formula & case & method & remark & Na site-projected magnetic moment inside the PAW augmentation sphere, defect charge +1 [μ_B] & Na site-projected magnetic moment inside the PAW augmentation sphere, defect charge 0 [μ_B] \\
\hline
alpha-gallium mononitride & Ga-site Na (Na$_\text{Ga}$) & r2SCAN & the spin is unsure; this charge state isn't settled & 0.02 & 0.01 \\